DFT results

## FeCoGa2 (space group P4/mmm)
DFT-r2SCAN results
maximum sphere-projected spin moment: 2.29 Bohr magnetons

## MnCu2GeTe2S2 (space group C2, No. 5)
DFT-r2SCAN results
maximum sphere-projected spin moment: 4.17 Bohr magnetons

## bismuth copper fluoride Bi2CuF11 (space group P-1, No. 2)
r²SCAN+U results
maximum sphere-projected spin moment: 0.78 Bohr magnetons

## K3TcO3 (space group Cmcm)
DFT-r2SCAN results
maximum sphere-projected spin moment: 0.90 Bohr magnetons

## Sc4FeGa (space group P-1)
DFT-r2SCAN results
maximum sphere-projected spin moment: 2.03 Bohr magnetons

## cesium barium uranium oxide CsBa2UO5 (space group Immm, No. 71)
r²SCAN+U results
maximum sphere-projected spin moment: 0.91 Bohr magnetons

## intermetallic Sc2MnSn2 (space group C2/m, No. 12)
DFT-r2SCAN results
maximum sphere-projected spin moment: 3.72 Bohr magnetons

## intermetallic Mn2Pd7Au2 (space group Imm2, No. 44)
DFT-r2SCAN results
maximum sphere-projected spin moment: 4.10 Bohr magnetons
avg. spin splitting (VBM − 1 eV to VBM): 0.025 eV
average spin splitting in the lowest 1 eV of unoccupied states: 0.035 eV
maximum current spin polarization: 12 %
energy of the lowest competing magnetic order relative to the lowest altermagnetic order: 3.4 meV per magnetic atom